Computed values

lanthanum oxytelluride (La$_{2}$O$_{2}$Te) [P6$_{3}$/mmc]; r2SCAN+SOC; VB spin splitting 0.00 meV; valence-band spin-splitting strength α$_{v}$ 0.00 eV Å; SOC-induced conduction-band spin splitting 0.00 meV; coefficient α of the linear-in-k spin splitting in the conduction band 0.00 eV Å
potassium thioarsenate (K$_{3}$AsS$_{4}$) [Pnma]; r2SCAN+SOC; VB spin splitting 0.00 meV; valence-band spin-splitting strength α$_{v}$ 0.00 eV Å; SOC-induced conduction-band spin splitting 0.00 meV; coefficient α of the linear-in-k spin splitting in the conduction band 0.00 eV Å